Within r²SCAN, Ti3Mn2Ag in P4/mmm is found to have an absorption cross section per particle volume (C_abs/V) for a small sphere immersed in water, 400 to 700 nm of 8.7 μm²/μm³ and an absorption cross section per particle volume (C_abs/V) for a small sphere immersed in water, 700 to 1350 nm of 4.0 μm²/μm³.